First-principles data

PBE+D3 run on monoclinic ZnSn₂O₃ [P2₁/m, #11], two-dimensional crystal, number of layers: 1 finished: ionization potential (IP) = 5.10 eV
vdW-DF-cx run on hexagonal BN [P-6m2, #187], two-dimensional crystal, number of layers: 1 finished: EA = 1.46 eV; vs measured: BN (cubic, F-43m): electron affinity = -0.3 eV
GGA-PBEsol run on monoclinic Al₃In₃AsSb₅ [Pm, #6] finished: lattice constant a = 7.644 Å, b = 4.445 Å, c = 10.84 Å
GGA-PBEsol run on InGaZnO4 [R3m] finished: lattice constant a = 3.318 Å, c = 25.80 Å